Simulation summary

With r2SCAN+rVV10, we obtain for triclinic C16H21NOTi [P-1, No. 2] a mean Bader basin volume (N) of 13.4 Å³, a mean Bader basin volume (H) of 6.7 Å³, a mean Bader basin volume (Ti) of 8.8 Å³, a mean Bader basin volume (C) of 10.6 Å³ and a mean Bader basin volume (O) of 11.2 Å³.
With r2SCAN, we obtain for hexagonal Hf6IrIn2 [P-62m, No. 189] a mean Bader basin volume (Hf) of 18.2 Å³, a mean Bader basin volume (Ir) of 27.5 Å³ and a mean Bader basin volume (In) of 27.6 Å³.
Calculations on cubic NdPt4In [F-43m, No. 216] with r2SCAN yield a mean Bader basin volume (Nd) of 17.4 Å³, a mean Bader basin volume (Pt) of 19.1 Å³ and a mean Bader basin volume (In) of 18.1 Å³.
Calculations on orthorhombic Eu5V3O7S6 [Pmmn, No. 59] with r2SCAN yield a mean Bader basin volume (Eu) of 15.8 Å³, a mean Bader basin volume (V) of 8.3 Å³, a mean Bader basin volume (O) of 12.2 Å³ and a mean Bader basin volume (S) of 23.6 Å³.
Calculations on orthorhombic CsTlSO4 [Cmcm, No. 63] with r2SCAN yield a mean Bader basin volume (Cs) of 34.0 Å³, a mean Bader basin volume (Tl) of 31.6 Å³, a mean Bader basin volume (S) of 3.6 Å³ and a mean Bader basin volume (O) of 17.0 Å³.
With r2SCAN, we obtain for Tl6PoO6 [R-3] a mean Bader basin volume (Tl) of 27.8 Å³, a mean Bader basin volume (Po) of 12.0 Å³ and a mean Bader basin volume (O) of 13.9 Å³.
With r2SCAN, we obtain for triclinic Ag7NbS6 [P1, No. 1] a mean Bader basin volume (Ag) of 19.6 Å³, a mean Bader basin volume (Nb) of 13.2 Å³ and a mean Bader basin volume (S) of 24.4 Å³.
With r2SCAN, we obtain for hexagonal CrIr5 [P-62m, No. 189] a mean Bader basin volume (Cr) of 8.9 Å³ and a mean Bader basin volume (Ir) of 14.9 Å³.
Calculations on tetragonal MnNi2AgN [P4/mmm, No. 123] with r2SCAN yield a mean Bader basin volume (Mn) of 10.0 Å³, a mean Bader basin volume (Ni) of 11.0 Å³, a mean Bader basin volume (Ag) of 17.2 Å³ and a mean Bader basin volume (N) of 8.6 Å³.
With r2SCAN+rVV10, we obtain for monoclinic TlBrF2 [C2/m, No. 12] a mean Bader basin volume (Tl) of 17.1 Å³, a mean Bader basin volume (Br) of 34.0 Å³ and a mean Bader basin volume (F) of 16.3 Å³.
Calculations on Sr2Ir3PdAs4 [P-4m2] with r2SCAN yield a mean Bader basin volume (Sr) of 17.1 Å³, a mean Bader basin volume (Ir) of 22.0 Å³, a mean Bader basin volume (Pd) of 18.9 Å³ and a mean Bader basin volume (As) of 18.0 Å³.
Calculations on LaCo3B [Imma] with r2SCAN yield a mean Bader basin volume (La) of 21.2 Å³, a mean Bader basin volume (Co) of 14.2 Å³ and a mean Bader basin volume (B) of 9.7 Å³.
Calculations on monoclinic Ba2N2Se [C2/c, No. 15] with r2SCAN+rVV10 yield a mean Bader basin volume (Ba) of 27.2 Å³, a mean Bader basin volume (N) of 16.5 Å³ and a mean Bader basin volume (Se) of 40.0 Å³.
Calculations on orthorhombic Sc2IrPdAl4 [Amm2, No. 38] with r2SCAN yield a mean Bader basin volume (Sc) of 11.6 Å³, a mean Bader basin volume (Ir) of 36.7 Å³, a mean Bader basin volume (Pd) of 31.2 Å³ and a mean Bader basin volume (Al) of 11.7 Å³.
With r2SCAN+rVV10, we obtain for orthorhombic H5BNCl [Cmc21, No. 36] a mean Bader basin volume (N) of 13.4 Å³, a mean Bader basin volume (H) of 6.2 Å³, a mean Bader basin volume (B) of 2.8 Å³ and a mean Bader basin volume (Cl) of 30.7 Å³.
Calculations on trigonal CdBrCl [P3m1, No. 156] with r2SCAN+rVV10 yield a mean Bader basin volume (Cd) of 16.4 Å³, a mean Bader basin volume (Br) of 33.7 Å³ and a mean Bader basin volume (Cl) of 29.7 Å³.